tetragonal CuBiOTe (space group P4/nmm, No. 129), -1% (100) biaxial strain by PBEsol => electronic density of states near the Fermi level (within about 0.2 eV) 0.073 states/eV per atom, E_strain 1.610 meV/atom, mean in-plane stress σ_∥ (positive = tensile) -1.271 GPa
MgZn3O4 (space group P3m1), -1.2% biaxial strain in the (0001) plane by PBEsol (remark: doubtful: the differences between the cells may be largely numerical noise or rounding) => CBM effective mass 0.20 m_e
BaPbZr2O6 (space group P4/mmm) by r²SCAN => mean atomic volume 14.6 Å3/atom
trigonal ZrSi5C3Ge3 (space group P3m1, No. 156) by PBEsol => crystal density 4.605 g cm⁻³, nearest-neighbor distance averaged over all atoms 2.178 angstrom, lattice parameter a 3.053 angstrom, unit-cell edge length c 21.69 angstrom, ⟨d⟩ from the Zr site to its 10 NNs 2.953 angstrom
cubic KCrF3 (space group Pm-3m, No. 221), pressure: 6 GPa by LDA => net spin moment 0.80 Bohr magnetons per atom
tetragonal V2NiGaN (space group P4/mmm, No. 123) by r²SCAN => electronic density of states near the Fermi level (within about 0.2 eV) 0.502 states/eV per atom
A-type Lu2O3 (space group P-3m1, No. 164), -0.75% (0001) biaxial strain by LAK => E_strain 1.573 meV/atom, mean in-plane stress σ_∥ (positive = tensile) -2.183 GPa
Ni2In (space group P63/mmc), on the lattice of Cu2In by r²SCAN => electronic density of states near the Fermi level (within about 0.2 eV) 0.773 states/eV per atom, maximum site-projected spin moment 0.001 μ_B
VSn3S7Se (space group P3m1) by PBE => net spin moment 0.09 Bohr magnetons per atom
monoclinic CoNi3Si2 (space group P2_1/m, No. 11), +3.6% biaxial strain in (001), no Poisson relaxation by PBEsol => electronic density of states near the Fermi level (within about 0.4 eV) 0.566 states/eV per atom, mean in-plane stress σ_∥ (positive = tensile) 14.58 GPa
Y2InGaO6 (space group R3) by PBE0 => calculated smallest valence-to-conduction band gap at the same k-point 5.354 eV
rhombohedral IrAl (space group R-3m, No. 166) by PBE => electronic density of states near the Fermi level (within about 0.4 eV) 0.503 states/eV per atom
rhombohedral LaInO3 (space group R-3c, No. 167), uniaxial strain ∥ [0001]: +2%, transverse dimensions constant by PBE => calculated smallest valence-to-conduction band gap at the same k-point 2.624 eV
monoclinic Mg2GeSiN4 (space group Pc, No. 7), uniaxial strain ε = -1.6% along [100] by PET-MAD-S 1.6+D3(BJ) (machine-learned potential) => E_strain 2.354 meV/atom, longitudinal stress in uniaxial tension (+) or compression (−) -4.161 GPa
IrHf2NbO8 (space group Cmm2) by LDA => distance from hafnium to the furthest atom in its first coordination sphere 2.134 angstrom
SD-Li2PNO2, +3% (010) biaxial strain by PBEsol => E_strain 9.772 meV/atom, mean in-plane stress σ_∥ (positive = tensile) 5.670 GPa
monoclinic SnSi3Ge4 (space group Cm, No. 8), +0.8% (001) biaxial strain by PET-MAD-S 1.6 (machine-learned potential) => mean atomic volume 23.4 Å3/atom
rhombohedral PbB2SnO6 (space group R-3, No. 148) by HSE06@PBE => calculated band gap 4.75 eV
BaSrTiSnO6 (space group F-43m), -3% biaxial strain in the (001) plane by PET-MAD-S 1.6 (machine-learned potential) => mean atomic volume 12.5 Å3/atom
hexagonal PaN (space group P6_3/mmc, No. 194) by r²SCAN => electronic density of states near the Fermi level (within about 0.2 eV) 0.949 states/eV per atom, modulus of rigidity (Hill average) 59.68 GPa, Young's modulus (Voigt–Reuss–Hill average) 162.7 GPa, ΔE relative to the B1 phase 509.4 meV/atom, polycrystalline Poisson's ratio ν (Hill average) 0.363, longitudinal acoustic velocity (polycrystalline average) 4.576 km s⁻¹
orthorhombic HfSn3O8 (space group Pmmm, No. 47), pressure: 6 GPa by HSE06 => calculated smallest valence-to-conduction band gap at the same k-point 2.712 eV
orthorhombic IrAuRuAl (space group Pmmm, No. 47), pressure: 9 GPa by PBEsol => lattice parameter a 3.582 angstrom, b-axis lattice constant 3.926 angstrom, unit-cell edge length c 3.960 angstrom, crystal density 15.42 g cm⁻³, nearest-neighbor distance averaged over all atoms 2.657 angstrom, ⟨d⟩ from the Ir site to its 12 NNs 2.705 angstrom
tetragonal Mn2AsCl (space group P4mm, No. 99), shear strain of +1.5% between the [110] and [001] directions by rev-vdW-DF2 => net spin moment 0.00 Bohr magnetons per atom
tetragonal SnSiC2 (space group P-4m2, No. 115), +1% (100) biaxial strain by GW (G0W0 from PBE) => calculated smallest valence-to-conduction band gap at the same k-point 2.540 eV